Compound & System & Theory & Remark & Initial-state ΔBE(O 1s) vs. the O mean in the defect-free film [eV] & Initial-state ΔBE(O 1s) vs. the same atom without the defect [eV] \\
\hline
a-In$_{2}$O$_{3}$ & O atom (bonded to 4 In; to 3 In without the defect; 3.78 Å from the defect) at an O vacancy holding two H (charge 0; as two H on metals; the missing O was bonded to 4 In; nearest metals In at 1.8 Å, In at 2.4 Å, In at 2.5 Å, In at 3.1 Å and In at 3.7 Å) & DFT-r2SCAN & not checked against measurements; a learned potential made the glass; with the core hole its sign may differ & -0.08 & 0.23 \\
amorphous InGaZnO$_{4}$ cooled from the melt at 3 K/ps & O atom (bonded to 2 In and 2 Zn; to 2 In and 1 Zn without the defect; 2.46 Å from the defect) at interstitial H (charge -1; as H on metal; nearest metals Zn at 1.8 Å, In at 1.9 Å, Zn at 2.5 Å, In at 3.4 Å and Zn at 3.5 Å) & DFT-r2SCAN & not checked against measurements; a learned potential made the glass; usually not the lowest form at this charge; includes a lasting rearrangement of the glass; without the cell's charged background, about 0.2 eV higher per unit of positive charge; with the core hole its sign may differ & -0.14 & 0.10 \\
amorphous In-Ga mixed oxide with a molar In-to-Ga ratio of 1:2 & O atom (bonded to 3 In and 1 Ga; 2.43 Å from the defect) at interstitial H (charge -1; as H on metal; nearest metals Ga at 1.8 Å, In at 1.9 Å, In at 2.7 Å, Ga at 2.9 Å and Ga at 3.4 Å) & DFT-r2SCAN & not checked against measurements; a learned potential made the glass; usually not the lowest form at this charge; without the cell's charged background, about 0.2 eV higher per unit of positive charge; with the core hole its sign may differ & -0.65 & -0.28 \\
amorphous Ga-Zn mixed oxide with a molar Ga-to-Zn ratio of 5:1 & O atom (bonded to 3 Ga; 3.07 Å from the defect) at interstitial H (charge -1; as H on metal; nearest metals Ga at 1.5 Å, Ga at 2.0 Å, Ga at 3.2 Å, Zn at 3.3 Å and Ga at 3.6 Å) & DFT-r2SCAN & not checked against measurements; a learned potential made the glass; usually not the lowest form at this charge; includes a lasting rearrangement of the glass; without the cell's charged background, about 0.2 eV higher per unit of positive charge; with the core hole its sign may differ & -0.24 & 0.06 \\
amorphous In-Zn mixed oxide with a molar In-to-Zn ratio of 1:2 & O atom (bonded to 3 In and 1 Zn; 1.74 Å from the defect) at interstitial H (charge -1; as a hydroxyl; nearest metals Zn at 2.4 Å, Zn at 2.5 Å, In at 2.6 Å, In at 2.6 Å and In at 2.8 Å) & DFT-r2SCAN & not checked against measurements; a learned potential made the glass; it may ionize in a larger cell; metals trap two of the electrons, and in HSE06 such forms are almost never as stable as charge +1; includes a lasting rearrangement of the glass; without the cell's charged background, about 0.2 eV higher per unit of positive charge; with the core hole its sign may differ & 0.02 & 0.22 \\
amorphous multicomponent oxide with In, Ga and Zn cations in a mole ratio of 2:1:1 & O atom (bonded to 2 In, 1 Ga and 1 Zn; 2.86 Å from the defect) at interstitial H (charge -1; as H on metal; nearest metals Ga at 1.8 Å, In at 2.1 Å, Zn at 2.6 Å, Zn at 2.7 Å and In at 3.0 Å) & DFT-r2SCAN & not checked against measurements; a learned potential made the glass; usually not the lowest form at this charge; without the cell's charged background, about 0.2 eV higher per unit of positive charge; with the core hole its sign may differ & -0.14 & -0.02 \\
amorphous In-Zn mixed oxide with a molar In-to-Zn ratio of 2:1 & O atom (bonded to 4 In; 2.47 Å from the defect) at interstitial H (charge +1; as a hydroxyl; nearest metals In at 2.4 Å, In at 2.7 Å, In at 2.8 Å, In at 2.9 Å and In at 3.3 Å) & DFT-r2SCAN & not checked against measurements; a learned potential made the glass; without the cell's charged background, about 0.2 eV higher per unit of positive charge; with the core hole its sign may differ & -0.06 & -0.06 \\
amorphous multicomponent oxide with In, Ga and Zn cations in a mole ratio of 4:2:3 & O atom (bonded to 3 In and 1 Zn; 3.85 Å from the defect) at interstitial H (charge +1; as a hydroxyl; nearest metals Zn at 2.3 Å, In at 2.6 Å, In at 2.6 Å, Zn at 2.6 Å and In at 3.0 Å) & DFT-r2SCAN & not checked against measurements; a learned potential made the glass; the structure isn't a minimum in HSE06; includes a lasting rearrangement of the glass; without the cell's charged background, about 0.2 eV higher per unit of positive charge; with the core hole its sign may differ & 0.07 & -0.08 \\
amorphous multicomponent oxide with In, Ga and Zn cations in a mole ratio of 10:1:1 & O atom (bonded to 2 In, 1 Ga and 1 Zn; 3.67 Å from the defect) at interstitial H (charge +1; as a hydroxyl; nearest metals Zn at 2.2 Å, In at 2.6 Å, In at 2.7 Å, In at 2.8 Å and In at 2.9 Å) & DFT-r2SCAN & not checked against measurements; a learned potential made the glass; without the cell's charged background, about 0.2 eV higher per unit of positive charge; with the core hole its sign may differ & -0.24 & 0.24 \\
amorphous multicomponent oxide with In, Ga and Zn cations in a mole ratio of 4:1:1 & O atom (bonded to 2 In and 1 Ga; to 2 In and 2 Ga without the defect; 3.30 Å from the defect) at an O vacancy holding one H (charge +1; as H on metal; the missing O was bonded to 2 In and 1 Ga; nearest metals In at 2.0 Å, In at 2.2 Å, Ga at 2.9 Å, In at 3.3 Å and In at 3.9 Å) & DFT-r2SCAN & not checked against measurements; a learned potential made the glass; includes a lasting rearrangement of the glass; without the cell's charged background, about 0.2 eV higher per unit of positive charge; with the core hole its sign may differ & -0.53 & -0.46 \\
amorphous In-Zn mixed oxide with a molar In-to-Zn ratio of 5:1 & O atom (bonded to 1 In and 2 Zn; 2.82 Å from the defect) at interstitial H (charge -1; as H on metal; nearest metals In at 1.9 Å, In at 2.3 Å, Zn at 2.6 Å, Zn at 2.9 Å and In at 3.2 Å) & DFT-r2SCAN & not checked against measurements; a learned potential made the glass; usually not the lowest form at this charge; without the cell's charged background, about 0.2 eV higher per unit of positive charge; with the core hole its sign may differ & -0.64 & -0.21 \\
amorphous In-Ga-Zn oxide (In:Ga:Zn = 2:2:1) & O atom (bonded to 1 In, 1 Ga and 2 Zn; 3.01 Å from the defect) at interstitial H (charge -1; as H on metal; nearest metals Zn at 1.6 Å, In at 1.9 Å, In at 3.0 Å, Zn at 3.3 Å and Zn at 3.3 Å) & DFT-r2SCAN & not checked against measurements; a learned potential made the glass; usually not the lowest form at this charge; includes a lasting rearrangement of the glass; without the cell's charged background, about 0.2 eV higher per unit of positive charge; with the core hole its sign may differ & 0.70 & 0.04 \\